Calculated properties

According to r²SCAN, a Ga atom (bonded to 4 O at 1.80 to 1.90 Å) (the 5th highest in coupling of 5 such) in amorphous In-Ga mixed oxide with a molar In-to-Ga ratio of 1:2 (defect-free quenched configuration #6) (remark: such values missed their lab check; a learned potential made the glass) has a quadrupole coupling C_Q of ⁷¹Ga of -20.5 MHz and a field-gradient asymmetry η of 0.63.
According to r²SCAN, a Ga atom (bonded to 5 O; 3.80 Å from the defect) at interstitial H (charge +1; as a hydroxyl; nearest metals Ga at 2.4 Å, Ga at 2.4 Å, Ga at 2.8 Å, Ga at 3.0 Å and Ga at 3.1 Å) in amorphous Ga-Zn oxide (Ga:Zn = 5:1) (remark: such values missed their lab check; a learned potential made the glass) has a quadrupole coupling C_Q of ⁷¹Ga of -15.8 MHz and a field-gradient asymmetry η of 0.53.
According to HSE06 on r2SCAN geometries, a Ga atom (bonded to 4 O; 2.61 Å from the defect) at an O vacancy (charge 0; the missing O was bonded to 2 In and 1 Ga; nearest metals In at 1.7 Å, In at 1.9 Å, Ga at 2.6 Å, Ga at 3.1 Å and Ga at 3.4 Å) in amorphous In-Ga-Zn-O (In:Ga:Zn = 3:2:1) (remark: such values missed their lab check; a learned potential made the glass) has a quadrupole coupling C_Q of ⁷¹Ga of 23.3 MHz.
At the LAK on r2SCAN geometries level, a Ga atom (bonded to 4 O; 2.62 Å from the defect) at an O vacancy with one H 2.5 Å away (charge -1; as H on metal; the missing O was bonded to 3 In; the metals nearest to the vacant site are In at 1.6 Å, In at 1.9 Å, In at 2.2 Å, Ga at 3.2 Å and In at 3.5 Å) in amorphous In-Ga mixed oxide with a molar In-to-Ga ratio of 1:1 (remark: such values missed their lab check; a learned potential made the glass; metals trap two of the electrons, and in HSE06 such forms are almost never as stable as charge +1) shows a quadrupole coupling C_Q of ⁷¹Ga of 19.6 MHz.